crystal	symmetry	system	measured	functional	calculated band gap [eV]
ordered Sb2Se1.5Te1.5	Cm, No. 8	two-dimensional (2D) nanosheet, 2L	bulk Sb2Se1.5Te1.5 (alloy): optical gap 0.09 eV (optical properties)	HSE06@PBE	0.57